DFT results

Task: estimate the harmonic transition-state theory on rev-vdW-DF2 result for cleavage of iodine from surface-bound Al(CH<sub>2</sub>CHCH<sub>2</sub>)I, with Al(CH<sub>2</sub>CHCH<sub>2</sub>) and I both staying adsorbed, on NiAl(100) terminated by aluminum (remark: this method missed its lab check on barriers).
Answer: log10 of the rate constant of the forward reaction in s⁻¹ at 200 °C 11.9, log10 of the rate constant of the forward reaction in s⁻¹ at 300 °C 11.9, log10 of the rate constant of the forward reaction in s⁻¹ at 400 °C 11.9 and lg(k<sub>rev</sub>/s⁻¹) at 300 °C, site-normalised, unit coverages 9.0

Task: estimate the harmonic transition-state theory on rev-vdW-DF2 result for the surface reaction CH<sub>2</sub>CH(O)CCH(ads) + O(ads) → CHCCH(CH)O(ads) + OH(ads) on Ir(100) (remark: this method missed its lab check on barriers).
Answer: 200 °C forward rate constant per site at unit coverages, log10(k/s⁻¹) 4.1, 300 °C forward rate constant per site at unit coverages, log10(k/s⁻¹) 5.7, 400 °C forward rate constant per site at unit coverages, log10(k/s⁻¹) 6.8 and lg(k<sub>rev</sub>/s⁻¹) at 300 °C, site-normalised, unit coverages 3.3

Q: What does harmonic transition-state theory on rev-vdW-DF2 give for the reaction Ru(C2H5)Cp(CO)2* → Ru(C2H5)(CO)2* + (Cp)* on Ru(10-15) precovered with 1.8 (Cp) per nm² (1.69 nm² cell) (remark: this method missed its lab check on clean surfaces' barriers; the barrier may be far too high, as the path may not begin at the reactant's lowest pose; DFT didn't follow the whole path; may be too fast, as any rise to the separated fragments isn't counted)?
A: The log10 of the rate constant of the forward reaction in s⁻¹ at 200 °C is -1.8, the log10 of the rate constant of the forward reaction in s⁻¹ at 300 °C is 0.5, the log10 of the rate constant of the forward reaction in s⁻¹ at 400 °C is 2.1 and the common logarithm of the reaction probability per surface collision from the gas phase at 300 °C, layer blocking not included is 0.0.

Task: estimate the harmonic transition-state theory on r2SCAN+rVV10//rev-vdW-DF2 result for the reaction Zr(MeCp)2(CH3)* → Zr(MeCp)(CH3)* + (MeCp)* on Al-terminated D023-ZrAl3(110) (remark: the same calculation in rev-vdW-DF2 missed its lab check on barriers; the barrier may be far too high, as the path may not begin at the reactant's lowest pose; an earlier saddle may be higher).
Answer: log10 of the rate constant of the forward reaction in s⁻¹ at 200 °C 4.4, log10 of the rate constant of the forward reaction in s⁻¹ at 300 °C 6.0, log10 of the rate constant of the forward reaction in s⁻¹ at 400 °C 7.2 and lg(k<sub>rev</sub>/s⁻¹) at 300 °C, site-normalised, unit coverages 0.6

Q: What does harmonic transition-state theory on RPBE//rev-vdW-DF2 give for formation of cyclo[C(CHC)CH(O)CHCCH]* and H* from cyclo[C(CHC)CH(O)CHCHCH]* on the Rh(100) facet?
A: The log10 of the rate constant of the forward reaction in s⁻¹ at 200 °C is 3.3, the log10 of the rate constant of the forward reaction in s⁻¹ at 300 °C is 5.1, the log10 of the rate constant of the forward reaction in s⁻¹ at 400 °C is 6.3 and the lg(k<sub>rev</sub>/s⁻¹) at 300 °C, site-normalised, unit coverages is 9.2.

Task: estimate the harmonic transition-state theory on RPBE//rev-vdW-DF2 result for the reaction Ti(cyclo[CCHCHCHCHCH])* → Ti* + cyclo[CCHCHCHCHCH]* on Si/Ti-terminated C54-TiSi2(131) (axes a < b < c).
Answer: log10 of the rate constant of the forward reaction in s⁻¹ at 200 °C -5.6, log10 of the rate constant of the forward reaction in s⁻¹ at 300 °C -2.3, log10 of the rate constant of the forward reaction in s⁻¹ at 400 °C 0.0 and lg(k<sub>rev</sub>/s⁻¹) at 300 °C, site-normalised, unit coverages 5.6

Q: What does harmonic transition-state theory on RPBE//rev-vdW-DF2 give for the surface reaction SiH<sub>2</sub>CH<sub>3</sub>(a) → SiHCH<sub>3</sub>(a) + H(a) on the Si termination of HfSi(210) (unit cell axes b < c < a)?
A: The log10 of the rate constant of the forward reaction in s⁻¹ at 200 °C is 10.6, the log10 of the rate constant of the forward reaction in s⁻¹ at 300 °C is 11.0, the log10 of the rate constant of the forward reaction in s⁻¹ at 400 °C is 11.4 and the lg(k<sub>rev</sub>/s⁻¹) at 300 °C, site-normalised, unit coverages is 11.9.

Task: estimate the harmonic transition-state theory on RPBE//rev-vdW-DF2 result for the reaction Hf(HN(CH3)2)(NH2)(Cp)* → Hf(NH2)(Cp)* + HN(CH3)2* on Hf/N-terminated HfN(100).
Answer: log10 of the rate constant of the forward reaction in s⁻¹ at 200 °C 13.0, log10 of the rate constant of the forward reaction in s⁻¹ at 300 °C 13.1, log10 of the rate constant of the forward reaction in s⁻¹ at 400 °C 13.1 and lg(k<sub>rev</sub>/s⁻¹) at 300 °C, site-normalised, unit coverages 5.3

Task: estimate the harmonic transition-state theory on rev-vdW-DF2 result for the reaction Mo(N(CH3)2)4* → Mo(N(CH3)2)3* + N(CH3)2* on Mo(321) precovered with 5.4 CH3 per nm² (1.67 nm² cell) (remark: this method missed its lab check on clean surfaces' barriers; the layer rearranges into a higher form than its reference, and a lower one may exist; the search may have missed a lower arrangement of the layer; may be too fast, as any rise to the separated fragments isn't counted).
Answer: log10 of the rate constant of the forward reaction in s⁻¹ at 200 °C 11.6, log10 of the rate constant of the forward reaction in s⁻¹ at 300 °C 11.8, log10 of the rate constant of the forward reaction in s⁻¹ at 400 °C 12.0 and common logarithm of the reaction probability per surface collision from the gas phase at 300 °C, layer blocking not included 0.0

Task: estimate the harmonic transition-state theory on RPBE//rev-vdW-DF2 result for cleavage of hydrogen from surface-bound C<sub>2</sub>H<sub>5</sub>, with CH<sub>3</sub>CH and H both staying adsorbed, on Ni<sub>2</sub>Al<sub>3</sub>(10-11) terminated by aluminum.
Answer: log10 of the rate constant of the forward reaction in s⁻¹ at 200 °C -2.1, log10 of the rate constant of the forward reaction in s⁻¹ at 300 °C 0.5, log10 of the rate constant of the forward reaction in s⁻¹ at 400 °C 2.3 and lg(k<sub>rev</sub>/s⁻¹) at 300 °C, site-normalised, unit coverages 0.1

Q: What does harmonic transition-state theory on optB88-vdW//rev-vdW-DF2 give for the reaction CHCHCCHCH* → CHCHCCHC* + H* on Al/Cu-terminated η2-CuAl(001) (axes b < c < a) (remark: the same calculation in rev-vdW-DF2 missed its lab check on barriers)?
A: The log10 of the rate constant of the forward reaction in s⁻¹ at 200 °C is -5.5, the log10 of the rate constant of the forward reaction in s⁻¹ at 300 °C is -2.2, the log10 of the rate constant of the forward reaction in s⁻¹ at 400 °C is 0.2 and the lg(k<sub>rev</sub>/s⁻¹) at 300 °C, site-normalised, unit coverages is 5.5.

Task: estimate the harmonic transition-state theory on rev-vdW-DF2 result for the ligand-loss step Al(N(CH<sub>3</sub>)<sub>2</sub>)3F(ad) → Al(N(CH<sub>3</sub>)<sub>2</sub>)2F(ad) + N(CH<sub>3</sub>)<sub>2</sub>(ad) on the Al/Ru-terminated RuAl(110) slab (remark: this method missed its lab check on barriers).
Answer: log10 of the rate constant of the forward reaction in s⁻¹ at 200 °C 10.1, log10 of the rate constant of the forward reaction in s⁻¹ at 300 °C 10.5, log10 of the rate constant of the forward reaction in s⁻¹ at 400 °C 10.8 and lg(k<sub>rev</sub>/s⁻¹) at 300 °C, site-normalised, unit coverages 6.0

Task: estimate the harmonic transition-state theory on RPBE//rev-vdW-DF2 result for the reaction SiBrI3* → SiI3* + Br* on Si-terminated hexagonal MoSi2(10-11) (remark: the reactant is unbound in this method, so this means little).
Answer: log10 of the rate constant of the forward reaction in s⁻¹ at 200 °C 4.0, log10 of the rate constant of the forward reaction in s⁻¹ at 300 °C 5.5 and log10 of the rate constant of the forward reaction in s⁻¹ at 400 °C 6.6

Q: What does harmonic transition-state theory on RPBE//rev-vdW-DF2 give for the reaction Sc(Me-amd)Cp2* → Sc(CH3NC(CH3)NCH2)Cp2* + H* on Al/Sc-terminated Al3Sc(111) precovered with 2.0 Me-amd per nm² (2.03 nm² cell, Me-amd: N,N'-dimethylacetamidinate) (remark: may be too fast, as any rise to the separated fragments isn't counted; the reactant is unbound in this method, so this means little)?
A: The log10 of the rate constant of the forward reaction in s⁻¹ at 200 °C is 1.1, the log10 of the rate constant of the forward reaction in s⁻¹ at 300 °C is 3.0 and the log10 of the rate constant of the forward reaction in s⁻¹ at 400 °C is 4.4.

Q: What does harmonic transition-state theory on rev-vdW-DF2 give for surface Al(CH<sub>3</sub>)<sub>3</sub> splitting into Al(CH<sub>3</sub>)<sub>2</sub> and CH<sub>3</sub>, all adsorbed, on Al/Rh-terminated RhAl(110) precovered with 3.0 CH<sub>2</sub>CHCH<sub>2</sub> per nm² (1.01 nm² cell) (remark: this method missed its lab check on clean surfaces' barriers; the barrier may be too high, as the path starts above the reactants' lowest state; the saddle has no imaginary mode on a rigid slab; the layer rearranges into a higher form than its reference, and a lower one may exist)?
A: The log10 of the rate constant of the forward reaction in s⁻¹ at 200 °C is 4.6, the log10 of the rate constant of the forward reaction in s⁻¹ at 300 °C is 6.2, the log10 of the rate constant of the forward reaction in s⁻¹ at 400 °C is 7.2, the lg(k<sub>rev</sub>/s⁻¹) at 300 °C, site-normalised, unit coverages is 0.4 and the common logarithm of the reaction probability per surface collision from the gas phase at 300 °C, layer blocking not included is -3.7.

Q: What does harmonic transition-state theory on r2SCAN+rVV10//rev-vdW-DF2 give for the reaction Co(acac)2* → Co(CH3C(O)CHC(CH2)O)(acac)* + H* on Co/Si-terminated CoSi(100) precovered with 10.2 H per nm² (1.56 nm² cell, acac: acetylacetonate) (remark: the same calculation in rev-vdW-DF2 missed its lab check on clean surfaces' barriers; the slab's lower magnetic state isn't used; may be too fast, as any rise to the separated fragments isn't counted; may be bound too weakly, as this method favours another spin)?
A: The log10 of the rate constant of the forward reaction in s⁻¹ at 200 °C is -1.5, the log10 of the rate constant of the forward reaction in s⁻¹ at 300 °C is 0.8, the log10 of the rate constant of the forward reaction in s⁻¹ at 400 °C is 2.5 and the common logarithm of the reaction probability per surface collision from the gas phase at 300 °C, layer blocking not included is -7.0.

Q: What does harmonic transition-state theory on optB88-vdW//rev-vdW-DF2 give for the dissociation of adsorbed AlCl3 into adsorbed AlCl2 and Cl on Al/Co-terminated CoAl(110) at a preadsorbed Co coverage of 17.6 nm⁻² (0.91 nm² cell) (remark: the same calculation in rev-vdW-DF2 missed its lab check on clean surfaces' barriers; an adsorbed state may be short-lived; it may split as it lands; no saddle was found on the path; may be too fast, as any rise to the separated fragments isn't counted; further bonds break past the saddle)?
A: The log10 of the rate constant of the forward reaction in s⁻¹ at 200 °C is 11.0, the log10 of the rate constant of the forward reaction in s⁻¹ at 300 °C is 11.5 and the log10 of the rate constant of the forward reaction in s⁻¹ at 400 °C is 11.8.

Task: estimate the harmonic transition-state theory on optB88-vdW//rev-vdW-DF2 result for the surface reaction CH<sub>3</sub>C(CH)O(ads) + O(ads) → CH<sub>3</sub>C(C)O(ads) + OH(ads) on Pt(111) (remark: the same calculation in rev-vdW-DF2 missed its lab check on barriers; a lower path, on which other bonds change too, may exist).
Answer: 200 °C forward rate constant per site at unit coverages, log10(k/s⁻¹) -0.7, 300 °C forward rate constant per site at unit coverages, log10(k/s⁻¹) 1.8, 400 °C forward rate constant per site at unit coverages, log10(k/s⁻¹) 3.5 and lg(k<sub>rev</sub>/s⁻¹) at 300 °C, site-normalised, unit coverages -0.6

Task: estimate the harmonic transition-state theory on r2SCAN+rVV10//rev-vdW-DF2 result for CH<sub>3</sub>C(CH)NH<sub>2</sub>(a) → CH<sub>3</sub>C(C)NH<sub>2</sub>(a) + H(a) on CoSi<sub>2</sub>(110)-Co/Si (remark: the same calculation in rev-vdW-DF2 missed its lab check on barriers).
Answer: log10 of the rate constant of the forward reaction in s⁻¹ at 200 °C -0.1, log10 of the rate constant of the forward reaction in s⁻¹ at 300 °C 2.6, log10 of the rate constant of the forward reaction in s⁻¹ at 400 °C 4.5 and lg(k<sub>rev</sub>/s⁻¹) at 300 °C, site-normalised, unit coverages 5.0